Q: What does transition-state theory on r²SCAN+rVV10 with PBEsol's prefactor give for an isolated Ru adatom at the A-type step (square microfacet) of Ru(0001), with every third edge site occupied by Al (remark: this method missed its lab check on barriers; the slab's magnetism may be an artefact; the added element's arrangement is assumed; the prefactor is assumed, and may be tenfold off)?
A: The interlayer mass-transport rate per path, exchange mechanism, downward, at 25 °C is 210000 s⁻¹, the interlayer mass-transport rate per path, exchange mechanism, downward, at 100 °C is 5.9e+06 s⁻¹, the interlayer mass-transport rate per path, exchange mechanism, downward, at 250 °C is 2.6e+08 s⁻¹ and the interlayer mass-transport rate per path, exchange mechanism, downward, at 400 °C is 2.1e+09 s⁻¹.

Q: What does r2SCAN give for a Si dangling bond (backed by three Si, a centre of the Pb family) near the interface of SiO2 on Si(001) (model 2) (1.3 Å into the Si from interface 2) (remark: one site in one model; the same calculation in HSE06 failed its lab check)?
A: The E<sub>t</sub> − E<sub>v</sub> (0/-1), Si is 0.49 eV.

Q: What does vdW-DF2 give for adsorbed W(CO)<sub>6</sub> on clean NiAl(110) (coverage 1.08 per nm², intact) (remark: at best metastable, as a reacted form is lower in r2SCAN+rVV10)?
A: The shortest C(adsorbate)-Ni(surface) bond length is 1.92 Å.

Q: What does LDA give for Pca2_1 HfO<sub>2</sub>:(Y,Ti) with 6.25% Y and 3.12% Ti on the cation sublattice and 1.56% charge-compensating V_O on the O sublattice (stress-free, one quasi-random Hf29Y2TiO63 cell, single domain, axis 1 the long one and 3 along the polarization as counted from fluorite) (remark: not checked against measurements)?
A: The piezoelectric coefficient d<sub>33</sub> is -2.2 pm/V, the piezoelectric coefficient d<sub>31</sub> is -1.1 pm/V, the piezoelectric coefficient d<sub>32</sub> is -1.8 pm/V, the piezoelectric coefficient d<sub>15</sub> is -0.8 pm/V, the piezoelectric coefficient d<sub>24</sub> is 8.8 pm/V and the thin-film piezoelectric coefficient d33,f along c, substrate-clamped is -3.15 pm/V.

Q: What does HSE06-D3(BJ)//r²SCAN+rVV10 give for the reaction O-[C4H12NSi]* + Zr(NMe2)4 → O-Zr(NMe2)3* + [C4H12NSi]NMe2* (Zr(NMe2)4 = tetrakis(dimethylamido)zirconium) at a full inhibitor layer of bis(dimethylamino)dimethylsilane (bound by SiMe2(NMe2)2 + H* → SiC4H12N* + C2H7N; 2.3 per nm²) on hydroxylated monoclinic ZrO2(-111), with 4.5 bridging OH per nm² (1.33 nm² cell) (remark: not checked against measurements; from a constrained structure, not a true saddle; the reference layer relaxed to a lower form)?
A: The apparent activation energy relative to the separated reactants is 3.33 eV and the E<sub>a</sub> from the adsorbed state is 4.03 eV.

Q: What does HSE06 (partly with r²SCAN force constants) + T-matrix and Boltzmann transport give for Cd on Zn's site in ZnTe (space group F-43m) (neutral) (remark: the same calculation in r2SCAN missed its lab check; a lower structure may have been missed; this charge state may not be the stable one)?
A: The defect concentration n<sub>d</sub> that lowers κ<sub>L</sub> by 10% at 300 K is 4.7e+19 cm^-3 and the defect concentration n<sub>d</sub> that lowers κ<sub>L</sub> by 50% at 300 K is 8e+20 cm^-3.

Task: estimate the ωB97M-V//r²SCAN+rVV10 result for F adsorbed on the clean a-InGaZnO<sub>4</sub> surface (coverage 0.86 per nm²) (remark: not checked against measurements; one small patch, and a learned potential made the glass).
Answer: adsorbate binding energy E<sub>b</sub> (more negative = stronger binding) -2.38 eV and binding energy relative to ½ F<sub>2</sub> (negative = more stable than ½ F<sub>2</sub>) -1.56 eV

Q: What does HSE06 give for a Cu-for-In substitution (CuIn) in bixbyite In<sub>2</sub>O<sub>3</sub> (charge 0, spin 1, on the In site with 6 O at a mean 2.18 Å, about S6 symmetry, nucleus: Cu with 6 O at 2.05 to 2.06 Å, part of the defect and with the most spin) (remark: transition-metal guests' couplings missed their lab check; much of the isotropic part may be the PAW potential's error; the orbital term is left out, and may be large)?
A: The smallest-magnitude principal value of the ⁶³Cu hyperfine tensor is -280 MHz, the intermediate-magnitude principal value of the ⁶³Cu hyperfine tensor is -280 MHz, the largest-magnitude principal ⁶³Cu HFCC is -342 MHz and the core-electron part A<sub>1c</sub> of the ⁶³Cu contact hyperfine coupling is -161 MHz.

Q: What does ωB97X-D3(BJ) give for gaseous GeBr2I⁺ (singlet, cation of: dibromoiodogermyl radical)?
A: The charge on the Ge atom from Hirshfeld population analysis (HPA) is 0.48 e, the charge on each bromine atom by Hirshfeld partitioning is 0.13 e and the charge on the I atom from Hirshfeld population analysis (HPA) is 0.26 e.

Task: estimate the transition-state theory on rev-vdW-DF2//r²SCAN+rVV10 result for the reaction HfCl4 → HfCl3* + Cl* at a full inhibitor layer of (dimethylamino)trimethylsilane (bound by SiMe3(NMe2) → SiC5H14N* + ½ H2; 1.8 per nm²) on clean Pt(111) (1.67 nm² cell, gas at 10 Pa) (remark: not checked against measurements; from a constrained structure, not a true saddle; the inhibitors move aside, over an unknown barrier; the top may be a constrained point on the way into the layer; with estimated vibrations).
Answer: Arrhenius activation energy of the surface reaction starting from the adsorbed state at 250 °C 0.44 eV, log10 of the surface reaction rate constant relative to the adsorbed state, k in s⁻¹, T = 250 °C 7.9, log10(k<sub>rev</sub>/s⁻¹) at 250 °C 3.4 and log10 of the one-way (forward) rate per site in s⁻¹ at 250 °C, with no reverse reaction -1.7

Q: What does transition-state theory on HSE06-D3(BJ)//r²SCAN+rVV10 give for the reaction N-H* + Si(nPr)(OMe)3 → N-Si(nPr)(OMe)2* + MeOH (Si(nPr)(OMe)3 = trimethoxy(propyl)silane) on amorphous Si3N4 with 4.3 NH2 and 4.3 NH per nm² (1.16 nm² cell, gas at 10 Pa) (remark: not checked against measurements; its edge-sharing tetrahedra may be unusually reactive; one patch of a glass that a learned potential made; the slab has a lower form)?
A: The Arrhenius-form activation energy for release of the gaseous product from the surface at 250 °C is 0.39 eV and the log10(k<sub>des</sub>/s⁻¹) of the gaseous product at 250 °C is 11.7.

Q: What does r²SCAN-D4//PBE0-D3(BJ) give for the gas-phase reaction Al(CH3CH(CH2)CH3)Cl2 → Al(CH3)Cl2 + CH3CHCH2 (remark: not checked against measurements)?
A: The reaction enthalpy at 298 K is 79.7 kJ/mol.

Q: What does PBEsol + Landauer transport give for copper on the Al sublattice at the Σ3 (111)[1-10] symmetric tilt grain boundary in RuAl with the CsCl structure (1.62 solute atoms per nm²) (remark: the same calculation in r2SCAN missed its lab check on pure metals' clean boundaries; may not be converged)?
A: The change in specific resistance relative to the clean grain boundary is -0.14 fΩ m², the RA is 1.36 fΩ m², the mean reflection coefficient for electrons is 65.3 % and the Landauer–Büttiker conductance per unit area is 0.4807 ×10¹⁵ S/m².

Q: What does rev-vdW-DF2 on r²SCAN+rVV10 geometries give for one Al atom on free-standing monolayer 1H-WSe2 with one W vacancy (remark: the same calculation in r2SCAN+rVV10 missed its lab check)?
A: The binding energy at the most stable site, relative to the free atom (positive = bound) is 6.09 eV and the most favorable site energy, adatom on the perfect sheet as reference is -5.20 eV.

Task: estimate the dielectric-dependent range-separated hybrid r²SCAN result for substitutional defect C_Se in an unsupported 1T-SnSe<sub>2</sub> sheet one monolayer thick (remark: depends on the cell's size; the same atoms are lower as another defect; such values missed their lab check).
Answer: acceptor level (1-/0) above E<sub>v</sub> 1.78 eV, acceptor level (1-/0) below E<sub>c</sub> 0.58 eV and defect level ε(0/-1) with respect to the vacuum level -5.27 eV

Q: What does r²SCAN+rVV10//rev-vdW-DF2 give for Zn(C<sub>2</sub>H<sub>5</sub>)* → Zn* + C<sub>2</sub>H<sub>5</sub>* on Mo(110) (remark: the same calculation in rev-vdW-DF2 missed its lab check)?
A: The activation barrier relative to the adsorbed reactant is 0.13 eV.